DFT results

clean TiN(100), reaction Ru(tmm)(CO)3 → Ru(tmm)(CO)2* + CO* (Ru(tmm)(CO)3 = tricarbonyl(trimethylenemethane)ruthenium) at a full inhibitor layer of CF3C2H4SH (bound by CF3C2H4SH → C3H4SF3* + ½ H2; 5.6 per nm²), less one molecule per cell,, 1.78 nm² of surface per supercell | optB88-vdW//r²SCAN+rVV10 (remark: not checked against measurements; a structure isn't fully relaxed; from a constrained structure, not a true saddle; its electronic state is in doubt) | activation barrier (from the adsorbed state): 3.27 eV
amorphous SiO2 with 4.1 OH per nm², H2O adsorbed on a full inhibitor layer of octylphosphonic acid (bound by OctPO3H2 + OH* → PC8H18O3* + H2O; 4.1 per nm²), 1.45 nm² cell | transition-state theory on HSE06-D3(BJ)//r²SCAN+rVV10 (remark: r2SCAN+rVV10 missed its lab check on layers' densities and losses; one patch of a glass that a learned potential made; the reference surface relaxed to a lower form; the slab has a lower form) | Arrhenius activation energy of molecular desorption (250 °C): 0.76 eV | log10 of the rate constant of molecular desorption in s⁻¹ (150 °C): 8.5 | log10 of the rate constant of molecular desorption in s⁻¹ (250 °C): 10.2 | log10 of the rate constant of molecular desorption in s⁻¹ (350 °C): 11.4 | log10 of the rate constant of molecular desorption in s⁻¹ (450 °C): 12.2
bare amorphous HfO2, reaction [C6H5N]H* + Ru(EtCp)2 → [C6H5N]Ru(EtCp)* + EtCpH (Ru(EtCp)2 = bis(ethylcyclopentadienyl)ruthenium) at a full inhibitor layer of aniline (bound by aniline → C6H6N* + H*; 1.7 per nm²), 1.19 nm² cell, gas at 10 Pa | transition-state theory on ωB97M-V//r²SCAN+rVV10 (remark: not checked against measurements; one patch of a glass that a learned potential made; with estimated vibrations) | log10 of the reverse rate constant in s⁻¹ (250 °C): 2.8 | Arrhenius activation energy of desorption of the gaseous product (250 °C): 0.58 eV | log10 of the rate constant of desorption of the gaseous product in s⁻¹ (250 °C): 12.1 | log10 of the reaction probability per collision (250 °C): -31.1
bare W(110), bis(acetylacetonato)dioxomolybdenum adsorbed on a full inhibitor layer of acetic acid (bound by AcOH → C2H3O2* + ½ H2; 7.4 per nm²), less one molecule per cell,, 1.48 nm² cell | optB88-vdW//r²SCAN+rVV10 (remark: not checked against measurements) | molecular adsorption energy (negative if bound): -0.94 eV
clean Cu(111) surface, reaction [C6H6N]* + SiH2(NEt2)2 → NEt2* + [C6H6N]SiH2(NEt2) (SiH2(NEt2)2 = bis(diethylamino)silane) at a full inhibitor layer of aniline (bound by aniline → C6H6N* + ½ H2; 5.4 per nm²), 1.48 nm² of surface per supercell | optB88-vdW//r²SCAN+rVV10 (remark: not checked against measurements; a surface atom is drawn up, over an unknown barrier) | reaction energy (from the separated reactants to the adsorbed products): 1.20 eV
bare Ru(0001), triethylaluminium adsorbed on a full inhibitor layer of butanethiol (bound by BuSH → C4H9S* + ½ H2; 5.7 per nm²), 1.57 nm² cell | rev-vdW-DF2//r²SCAN+rVV10 (remark: not checked against measurements) | molecular adsorption energy (negative if bound): -0.48 eV